one S atom on free-standing monovacancy (V_C) graphene by rev-vdW-DF2 on r2SCAN+rVV10 geometries (remark: r2SCAN+rVV10 missed the one such barrier measured; partly strain, at r2SCAN+rVV10's lattice constant) -> ΔE_TS (permeation, pristine-sheet adatom reference) -3.77 eV
one Ru atom on free-standing graphene with a 21.8° tilt boundary of pentagons and heptagons by rev-vdW-DF2 on r2SCAN+rVV10 geometries (remark: the same calculation in r2SCAN+rVV10 missed its lab check) -> relative energy of the deepest site (zero: adatom on pristine sheet) -0.29 eV